First-principles data

formula  method  slope of SFE versus solute concentration [mJ/m² per at.%]  γ_SFE (pure host metal) [mJ/m²]  lattice volume expansion per solute atom [Å³]
Hf in Ru  DFT-r2SCAN  -28.945  702.062  6.282